Calculated properties

Sr₈Ca₇CuO₁₆ [#1] | r²SCAN | computed energy band gap: 1.36 eV
Gd₈Si₈O₂₇ [#1] | r²SCAN | computed energy band gap: 3.79 eV
AgSc₃₁Se₃₂S₁₆ [#1] | r2SCANh | computed energy band gap: 0.60 eV
Na₄Pd₃Ge₄ [#128] | HSE06 | computed energy band gap: 0.00 eV
GeB31P32 [P-43m] | r2SCAN+rVV10 | computed energy band gap: 0.00 eV
Sr₂MgO₂Cl₂ [#139] | HSE06 | computed energy band gap: 5.27 eV
LiYSnWO₆ [#4] | DD-r2SCANH with spin-orbit coupling | computed energy band gap: 3.05 eV
BN (boron nitride) [#190] | HSE06 | computed energy band gap: 5.29 eV [measured: BN (hexagonal, P63/mmc): band gap = 6.4 eV (approximate)]
Mg₂SnS₄ [#62] | r²SCAN | computed energy band gap: 2.66 eV [measured: band gap = 2.05 eV (orthorhombic, approximate)]
Nb₄AlC₂ [#63] | HSE06 | computed energy band gap: 0.00 eV
Cs6Rb8Si4Te3F24 [R-3m] | HSE06 | computed energy band gap: 2.94 eV
RhSiP [#31] | r²SCAN | computed energy band gap: 0.00 eV